Computed values

compound & case & theory & remark & ²⁷Al Fermi contact coupling A$_{iso}$ [MHz] & ²⁷Al anisotropic hyperfine constant b (A∥ = a + 2b) [MHz] \\
\hline
aluminium nitride & Ge–C defect pair (GeAl–CN), charge -1, spin 1/2, about Cs symmetry, nucleus: Al with 4 N at 1.88 to 1.90 Å, 5.23 Å from the atom with the most spin, mean of 2 alike & r²SCAN on HSE06 geometries & this charge is never the stable one; the isotropic part lacks core polarization & 12.1 & 0.43 \\
theta-aluminum(III) oxide & N–Ga defect pair (NO–GaAl), charge 0, spin 1/2, on the Al site with 4 O at a mean 1.77 Å and the O site with 3 Al at a mean 1.79 Å, about C1 symmetry, nucleus: Al with 3 O at 1.75 to 1.79 Å and 1 N at 1.82 Å, 1.82 Å from the atom with the most spin & HSE06 & the isotropic part lacks core polarization & -34.0 & -0.82 \\